compound & system & theory & remark & energy change on ligand uptake [eV] \\
\hline
α-AlF$_{3}$, (11$\bar{2}$0) surface & reaction Al(acac)* + F* + Hacac(g) → Al(acac)2* + HF(g) at a top Al atom (originally bonded to 5 F), 1.39 nm² cell & RPBE//r2SCAN+rVV10 & not checked against measurements; a state may be metastable & 0.87 \\
fluorinated α-Al$_{2}$O$_{3}$(0001) with 15.3 F/nm² & reaction Al* + en(g) → Al(en)* (en = ethylenediamine) at a top Al atom (originally bonded to 3 O and 3 F), 1.37 nm² cell & ωB97M-V//r2SCAN+rVV10 & not checked against measurements & -0.68 \\
amorphous HfO$_{2}$ (6.7 F nm⁻²) & reaction HfH3* + F* + H2(g) → HfH4* + HF(g) at a top Hf atom (originally bonded to 5 F and 1 O), 1.19 nm² cell & HSE06-D3(BJ)//r2SCAN+rVV10 & not checked against measurements; one patch of a glass that a learned potential made; the surface is metastable, as it has a lower form & 1.90 \\
HfF4(100) & reaction Hf* + F* + HNMe2(g) → Hf(NMe2)* + HF(g) at a top Hf atom (originally bonded to 6 F), 1.52 nm² cell & rev-vdW-DF2//r2SCAN+rVV10 & not checked against measurements & 0.70 \\
β-ZrF4(100) & reaction Zr(PMe3)* + PMe3(g) → Zr(PMe3)2* at a top Zr atom (originally bonded to 6 F), 1.54 nm² cell & r2SCAN+rVV10 & not checked against measurements; a state may be metastable & -0.50 \\
amorphous ZrF4 & reaction Zr* + F* + CH4(g) → Zr(CH3)* + HF(g) at a top Zr atom (originally bonded to 6 F), 1.39 nm² cell & ωB97M-V//r2SCAN+rVV10 & not checked against measurements; one site of one small amorphous model & 2.55 \\